Al₂Si (space group P-3m1)
functional: BEEF-vdW
V/N: 18.6 A^3/atom

Hg2TeSe (space group Pmn21)
functional: LDA (VWN)
remark: doubtful: it includes the strain energy of another functional's geometry
mixing energy relative to HgSe and HgTe in the Pnma structure: 8.574 meV per atom

La₂Sc₃P₄As (space group Imm2)
functional: DFT (r2SCAN)
volumetric mass density: 4.427 g/cc
average nearest-neighbor distance: 2.780 Å
a: 3.999 Å
lattice parameter b: 5.736 Å
c-axis lattice parameter: 20.00 Å
mean La–neighbor distance (6 nearest neighbors): 2.906 Å

Lu₆NbO₁₂ (space group R-3)
functional: DFT (r2SCAN)
min. optical phonon freq. at Γ (imag. as negative): 87.56 cm-1

Ca₂Mg₂SiGe (space group Pmc2₁)
functional: DFT (PBEsol)
ΔH_f: -0.53 eV/atom

TlCdAsCl₆ (space group P312), cell parameters taken from TlCdSbCl₆
functional: GW (G0W0@PBEsol)
calculated direct gap E_g,dir: 4.706 eV

LiBaAgVSe₄ (space group I-4)
functional: PET-OMat-S (machine-learned potential)
elastic modulus C11: 50.65 GPa
elastic modulus C12: 44.86 GPa
elastic modulus C13: 24.34 GPa
elastic modulus C33: 43.19 GPa
elastic modulus C44: 15.77 GPa

Be₅Cu (space group F-43m)
functional: DFT (PBEsol)
min. optical phonon freq. at Γ (imag. as negative): 251.4 cm-1
electron-phonon coupling strength λ: 0.331
electronic MFP λ_e (T = 300 K): 16.57 nm

Mg2LaBiO6 (space group R-3)
functional: LDA (VWN)
calculated band-gap energy: 2.10 eV

CsRbCa₂Sb₂ (space group P4mm)
functional: HISS+SOC
calculated band-gap energy: 2.26 eV

In₂GaAl₂N₅ (space group Cm)
functional: DFT (PBEsol)
remark: doubtful
static k value: 10.9

GaAl₅N₅As (space group Cm)
functional: PET-OMAD-S (machine-learned potential)
V/N: 12.1 A^3/atom

PbRu₂O₆ (space group P-31m)
functional: DFT (r2SCAN)
volumetric mass density: 7.003 g/cc
average nearest-neighbor distance: 1.995 Å
a: 5.267 Å
c-axis lattice parameter: 4.988 Å
avg. NN distance at the Ru site (6 neighbors): 1.932 Å

Ti₄SiO (space group P2/m)
functional: hybrid DFT (HSE06)
DOS near E_F (about ±0.2 eV): 0.629 states/eV per atom

Au2CdSiS3Te (space group Cm)
functional: hybrid DFT (HSE06)
calculated band-gap energy: 0.99 eV

NaMgBN₂ (space group I-4m2), uniaxial strain ∥ [001]: -2.25%, transverse dimensions constant
functional: DFT (PBEsol)
calculated band-gap energy: 1.80 eV